Simulation summary

[r²SCAN] YZr2Ga (Cmcm): E_f = -0.36 eV per atom